the scandium silicide Sc8Si (I4/mmm) was studied in DFT-r2SCAN, where its volume per atom equals 22.8 Å3/atom.

MoCo4Pt (F-43m) (+3% biaxial strain in the (001) plane) was studied in DFT (LDA) (remark: doubtful), where its volume per atom equals 11.7 Å3/atom.

the gold cadmium antimonide Au6CdSb (Pmm2) was studied in MS-PBEl, where its volume per atom equals 18.3 Å3/atom.

Hf10Al6N (P-31m) was studied in DFT-r2SCAN, where its volume per atom equals 18.7 Å3/atom.

Within DFT-r2SCAN, Lu2SSe2 (Immm) (+2% strain applied along the [001] axis) is found to have a volume per atom of 26.4 Å3/atom.

As2Sb2Se3Te3 (Pm) was studied in SG4, where its volume per atom equals 25.5 Å3/atom.

intermetallic Co2Cu3In5 (P3m1) (4 GPa) was studied in SevenNet-l3i5 (machine-learned potential), where its volume per atom equals 17.3 Å3/atom.

intermetallic WPt2Al4 (R-3m) was studied in DFT-HSE06, where its volume per atom equals 15.6 Å3/atom.

S5Te3Ti4 (Pm) was studied in r2SCAN+D3(BJ), where its volume per atom equals 22.3 Å3/atom.

SSeSn6Te4 (P-3m1) was studied in DFT-r2SCAN, where its volume per atom equals 30.0 Å3/atom.

Within MS1, TaMnNi5Rh (Pmmm) (+0.8% uniaxial strain along [010]) is found to have a volume per atom of 12.0 Å3/atom.

Within AM05, the scandium aluminum oxide Sc3AlO (Pm-3m) is found to have a volume per atom of 16.4 Å3/atom.